Q: What does DFT-HSE06 give for Os_i in diamond cubic silicon (space group Fd-3m) (most stable geometry for each charge state) (remark: a charge isn't stable at this strain)?
A: The change in formation energy at -2% biaxial strain in the (001) plane in the most favourable orientation (charge -1, Fermi level at the valence band top) is -150 meV, the change in formation energy at +2% biaxial strain in the (001) plane in the most favourable orientation (charge -1, Fermi level at the valence band top) is -194 meV, the change in formation energy at -1% strain under uniaxial stress along [110] in the most favourable orientation (charge -1, Fermi level at the valence band top) is -84 meV and the change in formation energy at +1% strain under uniaxial stress along [110] in the most favourable orientation (charge -1, Fermi level at the valence band top) is -45 meV.